First-principles data

| Formula | Case | Theory | Remark | Si 2p core-level shift relative to the same atom in the defect-free structure [eV] |
|---|---|---|---|---|
| Si(001) with an overlayer of SiO2 (model 3) | Si atom (bonded to 1 H at 1.49 Å, 1 O at 1.62 Å and 2 Si at 2.30 to 2.32 Å; bonded to the added H; 2.6 Å into the Si from the interface) at a regular Si-Si bond with added 2 H (charge 0; 0.6 Å into the Si from the interface) in a stack | HSE06 ΔSCF | atoms' shifts narrowly missed their lab check; one small model of the interface; atoms move off their sites; a lower structure may be missing; the frozen core made Si's shifts 12% too large in test molecules | 0.26 |